First-principles data

C11H20PPd (P-1, no. 2)
functional: r2SCAN + SOC
VB spin splitting: 0.00 meV
linear-in-k valence-band spin-splitting parameter: 0.00 eV Å
SOC-induced conduction-band spin splitting: 0.00 meV
spin-splitting parameter α of the conduction band: 0.00 eV Å

RbBaTaS4 (Pnma)
functional: r2SCAN + SOC
VB spin splitting: 0.00 meV
linear-in-k valence-band spin-splitting parameter: 0.00 eV Å
SOC-induced conduction-band spin splitting: 0.00 meV
spin-splitting parameter α of the conduction band: 0.00 eV Å